First-principles data

Q: What does B2GP-PLYP-D3(BJ)//ωB97X-D3(BJ) give for the gas-phase ion-pair formation e⁻ + TaF5(NMe3) → TaF4(NMe3)⁺ + F⁻ + e⁻ (remark: not checked against measurements)?
A: The thermochemical threshold energy at 0 K is 8.99 eV.

Task: estimate the RPBE//rev-vdW-DF2 result for SiClF2_ads → SiClF_ads + F_ads on silicon-terminated CoSi2(111) (remark: not checked against measurements).
Answer: reaction energy (each species adsorbed separately) 0.40 eV

Q: What does rev-vdW-DF2 give for CHCHCHCC adsorbed on Al-terminated RuAl(100) (remark: this method missed its lab check)?
A: The formation energy (against CH4(g) and H2(g)) is 6.85 eV.

Task: estimate the binary-encounter-Bethe (BEB) theory on Hartree-Fock orbitals with an ωB97M-V threshold result for gaseous GeHF2Cl (name: chlorodifluorogermane) (remark: not checked against measurements).
Answer: total electron-impact ionization cross section at 200 eV 6.27 Å², total electron-impact ionization cross section at 500 eV 3.89 Å² and total electron-impact ionization cross section at 1000 eV 2.41 Å²

Q: What does r2SCAN on HSE06 geometries give for interstitial Rh in diamond cubic Si (Fd-3m) (charge 0, spin 1/2, about C2v symmetry, nucleus: Si with 4 Si at 2.36 to 2.39 Å and 1 Rh at 2.73 Å, 2.73 Å from the atom with the most spin, mean of 4 alike) (remark: sensitive to the k-mesh; rough, as it's sensitive to the k-mesh; the isotropic part lacks core polarization)?
A: The isotropic ²⁹Si hyperfine coupling a is -7.24 MHz and the axial ²⁹Si hyperfine coupling b (A∥ = a + 2b) is -2.91 MHz.

Q: What does DFT (r2SCAN) give for an O atom (neighbours Ga at 1.90 Å (which has 5 O), Ga at 2.00 Å (5 O), In at 2.16 Å (4 O); 3.54 Å from the defect) at an O vacancy holding one H (charge 0; as H on metal; the missing O was bonded to 2 In and 1 Ga; nearest metals In at 2.0 Å, Zn at 2.2 Å, Zn at 2.6 Å, Zn at 2.7 Å and Ga at 2.9 Å) in amorphous InGaZnO4 (cooled at 270 K/ps) (remark: a learned potential made the glass; it may ionize in a larger cell)?
A: The net s spin on the atom (in its PAW sphere) is 0.007 electrons and the net p spin on the atom (in its PAW sphere) is 0.054 electrons.

Q: What does transition-state theory on optB88-vdW//r2SCAN+rVV10 give for the reaction [C5H4N]* + MoO2Cl2 → Cl* + [C5H4N]MoO2Cl* at a full inhibitor layer of pyridine (bound by pyridine → C5H4N* + ½ H2; 4.7 per nm²) on clean (111) facet of Cu (1.48 nm² supercell, gas pressure 10 Pa) (remark: not checked against measurements; from a constrained structure, not a true saddle; the adsorbed precursor is ionized, so this holds only at about one per cell; the product can fall back, so it assumes a further step that takes 1 s; with estimated vibrations)?
A: The log10 of the net rate per site in s⁻¹, ignoring competing reactions (250 °C) is -17.2, the log10 of the net rate per site in s⁻¹, ignoring competing reactions (400 °C) is -16.2 and the log10 of the net rate per site in s⁻¹, ignoring competing reactions (550 °C) is -15.5.

Task: estimate the PBE0-D3(BJ)//ωB97X-D3(BJ) result for the gas-phase ion-pair formation e⁻ + SnCl2(NCMe) → SnCl(NCMe)⁺ + Cl⁻ + e⁻ (NCMe: acetonitrile) (remark: not checked against measurements).
Answer: thermochemical threshold energy at 0 K 6.43 eV

Q: What does r2SCAN-D4/SMD//B3LYP-D4 give for aqueous Ti-O scission with H3PO4 as the etching species (Ti(OH)2F-OTi(OH)3 cluster for TiO2) (3 additional explicit water molecules, 1 M etchant, pathway in which the metal first binds the incoming group) (remark: this method missed its lab check; the change with temperature is unreliable; rough, as its top isn't a saddle; the metal has fewer neighbors than in many solids, so may react far more easily than its film; the metal may hold too few waters; ωB97M-V's barriers on metals are below measured ones; forms with a further bridge, which can be much lower, were left out)?
A: The log10 of the Eyring rate per bond in s⁻¹ (80 °C, 1 mol/L of etchant) is 4.6 and the log10 of the Eyring rate per bond in s⁻¹ (160 °C, 1 mol/L of etchant) is 6.2.

Q: What does rev-vdW-DF2 give for Ru(10-11) with adsorbed cyclo-C(CC)CHCHC(CO)CHCH?
A: The net Bader charge on the adsorbate is -1.69 e, the work function change on adsorption (one adsorbate per 1.59 nm²) is -0.43 eV and the highest harmonic wavenumber of the adsorbate is 3078 cm-1.

Q: What does rev-vdW-DF2 give for the reaction SiH3N(CH3)2* → SiH2N(CH3)2* + H* on Si-terminated Mo3Si(110) (remark: this method missed its lab check; the top lies below the separated reactants or products)?
A: The activation barrier from the adsorbed reactant is 0.13 eV and the energy of the transition state relative to the gas-phase reactant is -2.13 eV.

Q: What does PBE0-D3(BJ)//ωB97X-D3(BJ) give for the gas-phase dissociative ionization e⁻ + Zr(MeCp)2(OMe) → Zr(MeCp)2⁺ + OCH3 + 2 e⁻ (remark: not checked against measurements)?
A: The thermochemical threshold energy at 0 K is 9.62 eV.

Q: What does B3LYP-D4/C-PCM give for the first intermediate in the aqueous cleavage of the Si-N bond of Si(NH2)2F-NHSiH3 (a cluster model of silicon nitride) by F⁻ with NH4⁺ (3 further explicit waters, etchant at 1 mol/L, its parts already together, associative path; at this point: adduct)?
A: The Si-N distance (bond to the leaving group) is 1.743 Å.

Q: What does PBE0-D3(BJ)/SMD//B3LYP-D4 with 12 explicit outer waters give for the aqueous half-reaction [MoO3F(H2O)2]⁻ + H⁺ + e⁻ ⇌ [MoOF(OH)3]⁻ + H2O (remark: the method's mean absolute error on like measurements is 0.19 V)?
A: The standard reduction potential vs SHE is 0.10 V.

Q: What does r2SCAN+rVV10 give for a surface Hf atom (bonded to 6 O, and to N of the adsorbate; 3.0 Å below the adsorbate-free surface's top heavy atom) beside reacted Zr(NMe2)4 (turned into C8H25N4Zr (with H from the slab, on Hf and O)) on a-HfO2 (6.7 OH/nm²) (coverage = 0.84/nm2) (remark: one small patch, and a learned potential made the glass; other products may be lower)?
A: The shortest bond length Hf-O is 2.05 Å, the longest bond length Hf-O is 2.24 Å and the bond length Hf-N (to the adsorbate) is 2.41 Å.

Task: estimate the harmonic transition-state theory on optB88-vdW//rev-vdW-DF2 result for the reaction MoCp(CO)2(NO)* → MoCp(CO)2* + NO* on Mo(110) precovered with 4.6 H per nm² (lateral cell area: 1.75 nm²) (remark: the same calculation in rev-vdW-DF2 missed its lab check on clean surfaces' barriers; only an estimate, as no saddle converged; may be too fast, as any rise to the separated fragments isn't counted).
Answer: log10 of the forward rate constant in s⁻¹ (200 °C) 6.2, log10 of the forward rate constant in s⁻¹ (300 °C) 7.4, log10 of the forward rate constant in s⁻¹ (400 °C) 8.3 and log10 of the reaction probability per collision from the gas (300 °C, if the layer doesn't block it) 0.0